Hg2Cd3SeS4 (I-4m2), electrons by HSE06 + spin-orbit coupling => largest ratio of power factor to scattering time at room temperature 1.3 ×10¹⁰ W/(m K² s), largest ratio of power factor to scattering time at 600 K 3.6 ×10¹⁰ W/(m K² s), largest ratio of power factor to scattering time at 900 K 6.3 ×10¹⁰ W/(m K² s)